Simulation summary

Task: estimate the r2SCAN on HSE06 geometries result for Zn on Si's site next to interstitial Co in diamond cubic Si in Fd-3m (charge -1, spin 1, about C3v symmetry, nucleus: Si with 4 Si at 2.34 to 2.37 Å, 4.44 Å from the atom with the most spin, mean of 6 alike) (remark: the isotropic part lacks core polarization).
Answer: A_iso(²⁹Si) -6.34 MHz and anisotropic ²⁹Si hyperfine constant b (A∥ = a + 2b) -0.65 MHz

Task: estimate the transition-state theory on r2SCAN+rVV10 result for the reaction NH2* + H* → NH* + H2(g) (elimination from an adsorbed fragment; the group's H leaves with the other site's H) at two bonded surface atoms (Al-NH2 and N-H) on AlN (10-10) surface, otherwise clean (1.23 nm² surface cell) (remark: not checked against measurements; a structure isn't fully relaxed; the surface rearranged as it relaxed).
Answer: log10 k (s⁻¹) for barrier crossing from the initial state of the path, 1100 °C -5.6, log10 k (s⁻¹) for barrier crossing from the initial state of the path, 1350 °C -2.5 and log10 k (s⁻¹) for barrier crossing from the initial state of the path, 1600 °C -0.3

Q: What does optB86b-vdW on r2SCAN geometries give for Ir migration by the vacancy mechanism in WC in P-6m2 (on W's site, paired with a vacancy of W) (remark: not checked against measurements)?
A: The vacancy–solute binding energy, positive for attraction is 0.66 eV.

Task: estimate the HSE result for a Pt atom occupying a Zr lattice site in ordered Hf0.5Zr0.5O2 in P2_1, #4 (ordered alloy) (remark: spin-orbit coupling matters here, and is left out; less sure for a partly filled d or f shell; the carriers may be the host's own; a charge may not be stable; the host's gap may be too narrow).
Answer: (+3/+1) defect level above the top of the valence band 0.78 eV and (+3/+1) defect level below the bottom of the conduction band 4.95 eV

Task: estimate the optB86b-vdW result for monolayer GaSe-type AlS on a polar monolayer of α-In2Se3-type Ga2S3 (1×1 on 1×1 cells, the polar layer strained to fit, the polar layer's dipole towards GaSe-type AlS, which lies on its fourfold side) (remark: not checked against measurements).
Answer: conduction band offset (GaSe-type AlS's edge minus the polar layer's) -0.648 eV and conduction band edge of GaSe-type AlS relative to the vacuum below the polar layer -5.750 eV

Q: What does transition-state theory on r2SCAN+rVV10 give for a single Ge adatom on Cu(111) (remark: this method missed its lab check on barriers; only a scale, as the barrier is under 3 kT)?
A: The single-path hopping rate in the most favorable direction at 25 °C is 1.4e+11 s⁻¹, the single-path hopping rate in the most favorable direction at 100 °C is 2.3e+11 s⁻¹, the single-path hopping rate in the most favorable direction at 250 °C is 4.2e+11 s⁻¹ and the single-path hopping rate in the most favorable direction at 400 °C is 5.9e+11 s⁻¹.

Task: estimate the GGA-PBEsol result for the band of the O-H stretch of OH bonded to two Al (one mode per cell) at the reacting site before the step O-SiMe3* + Al2Me6 → O-Al2Me5* + SiMe4 (earlier: SiMe3(NMe2) binds at O-H and loses NMe2 as HNMe2) on hydroxylated α-Al2O3(0001) (15.3 bridging OH/nm²) (cell area 1.4 nm²) (remark: not checked against measurements; rough, from few k-points).
Answer: infrared band strength per cell, summed over the two in-plane axes 4.6 km/mol

Task: estimate the RPBE result for diffusion of Ti along the fcc Ir Σ5 (210)[001] symmetric tilt GB (remark: the same calculation in r2SCAN missed its lab check).
Answer: energy of the segregated solute minus that at its most stable site in bulk Ir -0.11 eV